DFT results

compound  symmetry  system  theory  remark  result  experimental value
As4Se5  P21/m  at 6 GPa  r²SCAN50  -  calculated minimum direct energy gap 3.635 eV  -
SrAuPtSi2  I-4m2, No. 119  -  DFT (r2SCAN)  -  formation energy -0.69 eV/atom  -
AgAl3  P4/nmm, No. 129  -  rev-vdW-DF2  doubtful: the k-mesh, or the interpolation on it, may be too coarse  DOS within ~0.2 eV of E_F 0.318 states/eV per atom  -
LiTaRuSi  F-43m, No. 216  -  DFT (LDA)  -  volume per atom 13.1 Å³ per atom  -
hexagonal close-packed iridium  -  -  DFT-PBEsol  -  elastic Debye temperature θ_D 367.2 K  Ir (A1, Fm-3m): Debye temperature 425 K
orthorhombic copper germanate  -  -  PBEsol+SOC  not the ground state  magnetic moment per atom 0.19 μ_B/atom  -
InB3N4  Pm, No. 6  -  r²SCAN+SOC  doubtful: it includes the strain energy of another functional's geometry  formation energy -0.57 eV/atom  -
AgCuZnSiTe2Se2  P1, No. 1  -  hybrid DFT (HSE06)  -  mean separation ⟨d⟩ between tellurium and its 4 closest neighbors 2.639 Å  -